Calculated properties

[PBEsol] AlInAsSb (space group R3m, rhombohedral), Hᵢ× center, periodic cell with 28 atoms: density of electronic states g(E) within roughly 0.4 eV on either side of the Fermi level = 0.397 states/eV per atom
[RPBE] TiZrN(100) surface (space group Pmn2₁, orthorhombic), 7.9 Å slab: E_vac − EF = 3.0 eV
[rev-vdW-DF2] WVN₂ (space group Imm2, orthorhombic): density of electronic states g(E) within roughly 0.4 eV on either side of the Fermi level = 0.500 states/eV per atom
[PET-OMat-S+D3(BJ) (machine-learned potential)] GaInSbAs(11-20) surface (space group R3m, rhombohedral), 6.5 Å slab: surface energy = 0.7 J m⁻²
[r2SCAN] ZnCo3Br8, sheet (remark: doubtful: the cell and its end members may not have kept one structure): ΔE_mix vs. isostructural 2D CoBr₂ and 2D ZnBr₂ = 0.332 meV per atom
[rVV10] CdAgSb₃ (space group I4mm, tetragonal): length of lattice vector a = 4.009 Å, lattice constant c = 16.94 Å, density = 7.141 g cm⁻³, mean distance to the closest neighbouring atom = 2.947 Å, average layer-to-layer distance = 8.472 Å
[PBEsol] wurtzite MgO (space group P63mc): enthalpy of formation = -2.7 eV atom⁻¹ [observed: MgO (Fm-3m): formation enthalpy -601.6 kJ/mol (298 K, microcrystal)]
[PBEsol] Sn₂PbSSe₂(10-10) surface (space group P-3m1, trigonal), 3.6 Å slab: VBM depth below vacuum = 4.5 eV
[PBEsol] AlBN2 (space group P3m1), neutral B vacancy (site 2 of 2), under -2% of biaxial strain in the (0001) plane (on the ordered crystal's own axes), 32-atom cell: average outward movement of the atoms coordinating the defect site = 0.208 Å, maximum host-atom displacement = 0.283 Å
[PBE] W2MoSi6 (space group Fmmm), (110) surface, 5.9 Å film: mean distance to the closest neighbouring atom = 2.433 Å, extent of the slab's atomic coordinates along the surface normal = 5.481 Å, shortest interatomic contact = 2.328 Å
[SevenNet-l3i5 (machine-learned potential)] Pt₃Ni₂La (space group Cmmm, orthorhombic): enthalpy of formation = -0.6 eV atom⁻¹
[PET-OMat-S (machine-learned potential)] IrNiSi2 (space group Pmc21): bulk modulus B0 = 186 GPa
[r2SCAN] Ni₂LaGe₂(100) surface (space group I4/mmm, tetragonal), 8.3 Å slab (remark: doubtful): density of electronic states g(E) within roughly 0.2 eV on either side of the Fermi level = 0.618 states/eV per atom
[WC] titanium monosilicide(100) surface (space group Cmmm, orthorhombic), 5.5 Å slab: density of electronic states g(E) within roughly 0.2 eV on either side of the Fermi level = 0.897 states/eV per atom
[WC] Pb₇S₅Te₂ (space group P-1, triclinic), Sb_Pb center (next to 5 S and 1 Te), 1/14 substitution (remark: doubtful: it includes the strain energy of another functional's geometry): substitution energy = 1.3 eV
[LDA] AgBiSCl2 (space group Cmcm) (remark: doubtful: it includes the strain energy of another functional's geometry): enthalpy of formation = -0.8 eV atom⁻¹